Computed values

[r2SCAN] D022 Pd₃Ta, Re-for-Pd substitution (site 2 of 2), x_Re = 3.7%: density of states within about 0.4 eV of the Fermi energy = 0.465 states/eV per atom